Computed values

Crystal  System  Theory  Remark  Top optical phonon [cm⁻¹]
WS2 (tungsten disulphide)  nanosheet, +1% biaxial strain in its plane  GFN1-xTB (tight binding)  without LO-TO splitting  443